Calculated properties

| Crystal | System | Functional | Remark | Result |
|---|---|---|---|---|
| a shorted capacitor of polar (Pca21) Hf0.5Zr0.5O2 (001) between W(110) electrodes | 8 cation planes thick, ordered alloy, bcc W strained to fit the film, abrupt single-domain model, polarization counted from cubic fluorite, with W in place of all the outermost cations and 1 O added for each outermost cation at its top interface, polarized away from the top interface | r2SCAN+rVV10 | not checked against measurements; the film became distorted at an interface | out-of-plane polarization P$_z$ of the film's central structure, evaluated at zero field with cubic fluorite as the reference 51.0 μC/cm2; dielectric displacement at the film centre 50.3 μC/cm2; perpendicular strain ε$_⊥$ at the centre of the film, measured from bulk with the same in-plane lattice -0.1 %; mean cation–anion relative polar displacement along the plane normal in the bulk 0.29 Å |
| a shorted capacitor of tetragonal (P4mm) PbTiO3 (001) between Pt(001) electrodes | 17 cation planes thick, ending in TiO2, fcc Pt strained to fit the film, abrupt single-domain model, with Zr in place of all the outermost cations at its top interface, polarized away from the top interface | r2SCAN+rVV10 | not checked against measurements | OOP polarization at E = 0 for the atomic configuration at the center of the film 92.9 μC/cm2; dielectric displacement at the film centre 92.9 μC/cm2; perpendicular strain ε$_⊥$ at the centre of the film, measured from bulk with the same in-plane lattice 0.2 %; mean cation–anion relative polar displacement along the plane normal in the bulk 0.41 Å |
| zero-bias MIM junction of FE Hf$_{0.5}$Zr$_{0.5}$O$_2$(111) (Pca2_1) with Ru(0001) on both sides | 6 cation planes thick, ordered alloy, hcp Ru strained to fit the film, abrupt single-domain model, polarization counted from cubic fluorite, with 1/2 O removed and 1/2 F added for each outermost cation at its top interface, polarized away from the top interface | r2SCAN+rVV10 | not checked against measurements | out-of-plane polarization P$_z$ of the film's central structure, evaluated at zero field with cubic fluorite as the reference 36.3 μC/cm2; dielectric displacement at the film centre 37.7 μC/cm2; perpendicular strain ε$_⊥$ at the centre of the film, measured from bulk with the same in-plane lattice -0.1 %; mean cation–anion relative polar displacement along the plane normal in the bulk 0.17 Å |